According to DFT-r2SCAN, CsMnBr3 (P6_3/mmc) (remark: not the ground state) has a largest atomic spin magnetic moment of 4.599 Bohr magnetons. In experiments on it, the ordered moment is 3.5 μB (CsNiCl3 type, for Mn, 4.5 K).
According to MACE-MPA-0 (machine-learned potential), Co substituting for Cu (6-fold site) in CaCu4P2 (R-3m) (1 in 16) has an energy of substitution of 0.09 eV.
According to DFT-PBEsol, Lu substituting for Ca (site 1 of 2) in CaMoO4 (C2/m) (1 in 4) has a net μ_spin per cell of 0.929 Bohr magnetons and a largest atomic spin magnetic moment of 0.165 Bohr magnetons.
According to DFT-PBEsol, a neutral N interstitial defect in Mg2Au4AgZn (P4/mmm) (supercell size: 32 atoms, reference: pure elements) (remark: doubtful) has a defect formation energy of 2.11 eV.
At the DFT-PBEsol level, Zr4TaN4 (I4/m) shows an elastic stiffness coefficient c33 of 490.2 GPa, an elastic stiffness coefficient c44 of 113.5 GPa, a Poisson's ratio (Voigt–Reuss–Hill average) of 0.258, a longitudinal wave velocity of the polycrystalline aggregate of 7.069 km/s, a transverse elastic wave velocity in the polycrystal of 4.039 km/s and an elastic-constant Debye temperature TD of 573.0 K.
At the DFT-PBEsol level, Pt at the Ni position (5-fold site) in ScNi2Ge3 (Fmmm) (1-in-8 replacement) (remark: doubtful: it relaxed to a cell whose proportions differ from the given one's by over 8%) shows an energy of substitution of 0.05 eV.
According to evGW0@r2SCAN, RbSrCl2Br (P4/mbm) has a calculated band gap of 7.57 eV.
According to HSE12, the (110) surface plane of LaCoPdP2 (P4/nmm) (film 4.1 angstroms in thickness) has a VBM depth below vacuum of 3.53 eV.
According to r2SCAN+SOC, a neutral Te-on-Se antisite in Cd4SSeTe2 (P-4m2) (32-atom cell, from the pure elements) (remark: doubtful: it includes the strain energy of another functional's geometry) has a defect formation energy of 0.41 eV.
At the PET-OMat-S (machine-learned potential) level, a neutral Au antisite on the Zn site (site 2 of 3) in Ni4AuZn3 (Pmma) (supercell size: 32 atoms, reference: pure elements) shows a defect formation energy of 0.62 eV.
According to DFT-HSE06, the (100) surface of PtSiS (Pca21) (11.5 Å film) (remark: doubtful: the k-points may have missed a band edge, or a crossing of bands) has a calculated band gap of 0.73 eV.
At the DFT-PBEsol level, WFe5Al4 (P4/mmm) shows an average DOS within approximately ±0.2 eV of the Fermi level of 0.944 states/eV per atom, a spin polarisation near the Fermi level of -50.92 %, a GH of 103.8 GPa, a Young's modulus (Voigt–Reuss–Hill average) of 266.1 GPa, an elastic stiffness coefficient c11 of 282.4 GPa and an elastic stiffness coefficient c12 of 150.2 GPa.
At the HSE12 level, the (010) surface of In2AlAs2Sb (Cm) (8.6 Å film) shows a calculated lowest direct bandgap of 2.006 eV.
At the DFT-PBEsol level, Ti at the Co position in B2 CoSi (doped with 6.25% titanium) shows an average DOS within approximately ±0.4 eV of the Fermi level of 0.662 states/eV per atom, a spin polarisation near the Fermi level of -25.52 %, a net μ_spin per cell of 6.803 Bohr magnetons and a largest atomic spin magnetic moment of 0.727 Bohr magnetons.
At the DFT-HSE06 level, La4Sc (I4/mmm) shows an average DOS within approximately ±0.2 eV of the Fermi level of 1.059 states/eV per atom.
At the DFT-PBEsol level, Tl substituting for Cd in Cu2CdSiS2Se2 (C2) (1 in 4) shows a calculated electronic gap between occupied and empty levels of 0.000 eV.